At the r²SCANh level, HfSnW2O10 in Pm (remark: doubtful: it includes the strain energy of another functional's geometry) shows an alloy formation enthalpy from the Pm parent compounds SnWO5 and HfWO5 of 14.1 meV per atom.